Computed values

Task: estimate the PBEsol result for trigonal VTiSi<sub>2</sub>C<sub>4</sub> (space group No. 156) (in the unit cell of WTiSi<sub>2</sub>C<sub>4</sub>).
Answer: lowest optical phonon at the zone centre (negative if imaginary) 91.29 cm⁻¹

Task: estimate the rVV10 result for trigonal Ti<sub>2</sub>Mo<sub>2</sub>SSe<sub>7</sub> (space group No. 156).
Answer: lowest optical phonon at the zone centre (negative if imaginary) 13.67 cm⁻¹